Calculated properties

ordered RbBr0.5I0.5(110) surface (space group P4/mmm, #123), 17.7 Å film by WC => ionization energy 5.76 eV
defect stannite In2ZnSe4(101) surface, 5.1 Å film by DFT (PBEsol) => ionization energy 6.19 eV
1T-HfS2 (space group P-3m1), sheet, 5 layers by PBE+D3(BJ) => ionization energy 6.25 eV
ordered Hf0.5Zr0.5S2 (space group P2/m, #10), nanosheet, 2 layers by PBE0+D3(BJ) => ionization energy 7.32 eV
SnSi2 (space group I41/amd), (100) surface, 8.2 Å film, hydrogen-capped by DFT (PBEsol) => ionization energy 4.39 eV
CaAl2Si2-type Cd2BaAs2(10-11) surface (space group P-3m1, #164), 6.9 Å film by HSE06@PBE => ionization energy 4.49 eV
BAlNP(11-20) surface (space group R3m, #160), 9.5 Å film by HSE06@PBE => ionization energy 5.52 eV
HfZrO4 (space group Pmmn), (100) surface, 7.1 Å film by r2SCAN meta-GGA => ionization energy 6.09 eV
α-CdSO4(100) surface, 13.0 Å film by r2SCAN+D3(BJ) => ionization energy 7.92 eV
zinc blende Si0.5Ge0.5(110) surface, 15.8 Å film, hydrogen-capped by PBE0@PBE => ionization energy 5.17 eV
MgSiO3, (100) film, about 10 Å thick (on the ordered crystal's own axes) by DFT (PBEsol) => ionization energy 6.52 eV
ordered MoSe1.5Te0.5 (space group Pmc2_1, #26), nanosheet, 1 layer by PBE+D3(BJ) (remark: doubtful) => ionization energy 4.91 eV